Compound, Symmetry, Theory, ΔEf [eV atom⁻¹]
Mg₃Y₃IrPt₂, #189, r2SCAN+D3(BJ), -0.9